Calculated properties

We ran DFT-r2SCAN on intergranular diffusion of Al along the Σ5 (310)[001] symmetrical tilt boundary in fcc Rh (remark: this method missed its lab check) and found that its segregation energy from its most stable site in bulk Rh (negative if bound) is -0.14 eV.